First-principles data

CoSn3 [Cmce] by r²SCAN → density 8.16 g/cm³, energy above competing phases 91 meV/atom, cohesive energy 3.54 eV/atom, states at Fermi level 0.33 per eV per atom
FeGaBSe4 [I-4] by r²SCAN → density 4.85 g/cm³, energy above competing phases 81 meV/atom, cohesive energy 3.78 eV/atom